Q: What does DFT (r2SCAN) give for orthorhombic calcium carbonate [No. 19]?
A: The G-modulus is 54 GPa and the E is 139 GPa.
As measured, CaCO3 (calcite, R-3c) has a shear modulus of 32 GPa and a Young's modulus of 84 GPa (polycrystal, quasi-isotropic average).

Task: estimate the r2SCAN+U result for monoclinic CaZn₃Fe₈O₁₆ [No. 5].
Answer: G-modulus 74 GPa and E 195 GPa

Task: estimate the r2SCAN+U result for cubic manganese dioxide [No. 205].
Answer: theoretical density 5.61 g/cm3 and decomposition energy ΔEd (compound minus competing phases) 162 meV per atom
In the lab, MnO2 (β, P42/mnm) shows a density of 5.03 g/cm³.

Q: What does r2SCAN, quasi-harmonic to first order give for chalcopyrite CuAlS2 [I-42d]?
A: The mean linear thermal expansion coefficient at 300 K from r2SCAN is 8.3 ppm/K, the mean αL (r²SCAN, 300–1000 K) is 9.4 ppm/K, the r2SCAN Grüneisen parameter γ at 300 K is 1.10, the isochoric temperature derivative of pressure at 300 K from r2SCAN is 2.14 MPa/K, the coefficient of thermal expansion αa in the a direction at 300 K calculated with r2SCAN is 10.1 ppm/K and the linear thermal expansion coefficient along the b axis at 300 K (r2SCAN) is 10.1 ppm/K.

Q: What does DFT (r2SCAN) give for orthorhombic Co₄Ge₅ [No. 62]?
A: The formation enthalpy is 0.03 eV atom⁻¹.

Task: estimate the DFT (r2SCAN) result for hexagonal HfNbMn₄ [No. 186].
Answer: theoretical density 8.87 g/cm3, decomposition energy ΔEd (compound minus competing phases) 0 meV per atom, cohesion energy 4.41 eV atom⁻¹ and DOS at the Fermi level 0.71 per eV per atom

Q: What does DFT (r2SCAN) give for Na2Hg3Ge2 [R-3m]?
A: The theoretical density is 5.77 g/cm3, the decomposition energy ΔEd (compound minus competing phases) is 216 meV per atom and the cohesion energy is 1.60 eV atom⁻¹.

Q: What does r2SCAN+rVV10 give for Zr3Se7 [C2/m]?
A: The calculated smallest direct gap is 0.71 eV.

Q: What does DFT (r2SCAN) give for Ce3EuErN5 [Cm]?
A: The volume is 15.9 Å^3/atom.

Q: What does hybrid DFT (HSE06) give for orthorhombic Sr₅GeP₂ [No. 62]?
A: The volume is 32.9 Å^3/atom.

Q: What does DFT (r2SCAN) give for tetragonal Fe₃H [No. 115]?
A: The formation enthalpy is 0.03 eV atom⁻¹.

Task: estimate the DFT (r2SCAN) result for rhombohedral TiVN₂ [No. 166].
Answer: volume 9.3 Å^3/atom

Task: estimate the DFT (r2SCAN) result for tetragonal Mn₂Pd₂ZnAl [No. 123].
Answer: theoretical density 7.89 g/cm3, decomposition energy ΔEd (compound minus competing phases) 26 meV per atom, cohesion energy 3.80 eV atom⁻¹ and DOS at the Fermi level 0.35 per eV per atom

Task: estimate the DFT (r2SCAN) result for cubic VFe₂Ir [No. 216].
Answer: maximum local moment m_max 3.12 Bohr magnetons, saturation magnetic polarisation Js 1.20 T, magnitude of the spin polarization at the Fermi level 16 % and ferromagnetic stabilization energy relative to the lowest competing magnetic order 120 meV per magnetic atom

Task: estimate the DFT (r2SCAN) result for triclinic HgAs₂S₄ [No. 1].
Answer: first-step gravimetric O₂ capacity 10.0 %

Task: estimate the DFT (PBEsol) result for cubic Zr₃V₃C [No. 227].
Answer: volume 15.8 Å^3/atom

Q: What does r2SCAN+U give for Y2Ni2O5 [P21]?
A: The formation enthalpy is -2.52 eV atom⁻¹.

Q: What does DFT (r2SCAN) give for Tl2MoO6 [Pbca]?
A: The volume is 13.3 Å^3/atom.

Q: What does AMSET (on r2SCAN's bands) give for orthorhombic antimony sulfide [No. 62] (light: 638, lifetime: 1, gap: HSE06, bands: semilocal)?
A: The μe in the photovoltaic cell is 24.1 cm²/Vs and the μh in the photovoltaic cell is 29.9 cm²/Vs.

Q: What does PBE0 give for tetragonal Si₁₃CO₂₈ [No. 82]?
A: The net magnetization is 0.00 Bohr magnetons per atom.

Task: estimate the DFT (r2SCAN) result for the (213̄0) hexagonal MnAl₅ surface [No. 189].
Answer: γ_surf 1.15 J m⁻²

Q: What does DFT (r2SCAN) give for rhombohedral beryllium carbonate [No. 167]?
A: The calculated band gap Eg is 5.31 eV.

Task: estimate the DFT (r2SCAN) result for TiV3N4 [Cmmm] (no spin).
Answer: G-modulus 184 GPa and E 464 GPa

Q: What does DFT (r2SCAN) give for LaAu3Zn5 [P21/m]?
A: The net magnetization is 0.00 Bohr magnetons per atom.

Q: What does diffusion Monte Carlo on cohesion (with LDA's fixed nodes, against r2SCAN+rVV10) give for orthorhombic YMgPTe [No. 62]?
A: The DMC correction to E_coh is -0.07 eV atom⁻¹.

Q: What does r2SCAN+U give for rhombohedral NiAl₂GeO₆ [No. 146]?
A: The formation enthalpy is -2.50 eV atom⁻¹.

Task: estimate the DFT (r2SCAN) result for rhombohedral Sc₃N [No. 166].
Answer: formation enthalpy -1.08 eV atom⁻¹

Q: What does r2SCAN+U give for triclinic CrV₃O₆ [No. 1] (remark: the magnetic order is undecided)?
A: The maximum local moment m_max is 2.38 Bohr magnetons and the saturation magnetic polarisation Js is 0.00 T.

Q: What does DFT (r2SCAN) give for tetragonal Mn₂NF [No. 141]?
A: The theoretical density is 5.07 g/cm3, the decomposition energy ΔEd (compound minus competing phases) is 154 meV per atom and the cohesion energy is 4.33 eV atom⁻¹.

Task: estimate the DFT (r2SCAN) result for tetragonal cobalt(II) orthosilicate [No. 122].
Answer: maximum local moment m_max 2.44 Bohr magnetons, saturation magnetic polarisation Js 0.00 T and ferromagnetic stabilization energy relative to the lowest competing magnetic order -17 meV per magnetic atom
Measurements on Co2SiO4 (olivine, Pnma) find an ordered moment of 3.3 μB (for Co, neutron diffraction).

Task: estimate the DFT (r2SCAN) result for monoclinic MoNiIrSi₂ [No. 11].
Answer: calculated band gap Eg 0.00 eV

Q: What does r2SCAN+rVV10 give for orthorhombic Mn₃SiBi₂ [No. 38]?
A: The formation enthalpy is -0.10 eV atom⁻¹.